At the DFT (PBEsol) level, the (010) surface of orthorhombic Ni3Pt3Co in Imm2 (3.6 Å thick film) shows a D(E) averaged from about 0.2 eV below to about 0.2 eV above EF of 1.539 states/eV per atom, a spin polarization near the Fermi level of -57.97 % and a highest spin moment of any atom of 2.057 μB. According to DFT (LDA), tetragonal GaAgPd2 in P4/mmm has a D(E) averaged from about 0.2 eV below to about 0.2 eV above EF of 0.298 states/eV per atom and an average vF of 8.345 10⁵ m/s.